With rev-vdW-DF2//r²SCAN+rVV10, we obtain for the reaction ZrI2* + F* + HI(g) → ZrI3* + HF(g) at a top Zr atom (originally bonded to 6 F) on (100)-oriented β-ZrF4 surface (simulation cell with a 1.54 nm² cross-section parallel to the surface) (remark: not checked against measurements) a ligand-uptake reaction energy of 1.35 eV.
Calculations on the reaction 3 Rh(CH2CHCH2)3(g) + 4 SiH4(g) → Rh3Si4(s) + 9 CH3CHCH2(g) + 7/2 H2(g) with CCSD(T) with measured sublimation enthalpies and rev-vdW-DF2's formation energy of the solid yield a ΔH_298K for the reaction of -11.88 eV.
Calculations on an Al vacancy in AlN (total magnetization (μB): 2 for q = +1, 3 for q = 0) with hybrid DFT (HSE06) (remark: may be a broken-symmetry spin state; such barriers missed their lab check, and real ones can be far lower) yield a hole capture barrier Eb (classical, CCD, initial charge state q = 0) of 0.17 eV and a hole capture barrier from Marcus theory (initial charge state 0) of 0.17 eV.
Calculations on Y-doped wurtzite GaN with Y on 16.7% of cation sites ((0001) monodomain film, in-plane biaxial strain +2%, a single quasi-random Ga40Y8N48 configuration) with r²SCAN+rVV10 yield a clamped-ion contribution to the piezoelectric constant e33 of -0.76 C/m², an internal-strain contribution to the piezoelectric constant e33 of 2.49 C/m² and a C33 (clamped-ion) of 367 GPa.
Calculations on a free-standing brookite TiO2 nanosheet with (001) faces and 6 cation layers (2 O removed from each face of the 50 Å² slab cell with 2 F added for each one, indexed using cell edges of 9.2, 5.4 and 5.1 Å) with r²SCAN+rVV10 (remark: not checked against measurements; the k-mesh can miss a band edge) yield an E_vac − E_VBM at the surface with the higher E_vac of 8.21 eV, an IE (lower-E_vac face) of 7.95 eV, an electron affinity referenced to the higher of the slab's two vacuum levels of 5.48 eV, an electron affinity of the surface with the lower vacuum level of 5.22 eV and a calculated energy gap (counting any surface states) of 2.7 eV.
Calculations on the reaction HCl* → Cl* + H* on Si-terminated tetragonal MoSi2(112) precovered with 3.2 CH per nm² (1.24 nm² of surface per periodic cell) with harmonic transition-state theory on r²SCAN+rVV10//rev-vdW-DF2 (remark: the same calculation in rev-vdW-DF2 missed its lab check on clean surfaces' barriers; any barrier to entering the layer is left out) yield a log10 of the reactive uptake coefficient at 300 °C, excluding site blocking by the layer of -0.4.
Calculations on Ta(HN(CH3)2)(NH) adsorbed on N-terminated ε-TaN(10-11) with rev-vdW-DF2 yield an adsorbate net charge from Bader charge analysis of -0.07 e, a ΔWF on adsorption, 1.12 nm² per adsorbate of -1.22 eV and a harmonic ν_max of the adsorbate of 3333 cm-1.
Calculations on the O–Ti pair (neutral atoms, isolated) (lowest-energy electronic solution found, vs. two non-interacting atoms) with scalar-relativistic r²SCAN (remark: not checked against measurements; r2SCAN's free Ti atom has a configuration that isn't the lowest in CCSD(T)) yield a pair potential V(r) at r = 0.7 Å of 121.5 eV, a pair potential V(r) at r = 0.8 Å of 65.07 eV, a pair potential V(r) at r = 0.9 Å of 34.73 eV, a pair potential V(r) at r = 1 Å of 17.57 eV, a pair potential V(r) at r = 1.1 Å of 7.165 eV and a pair potential V(r) at r = 1.2 Å of 0.584 eV.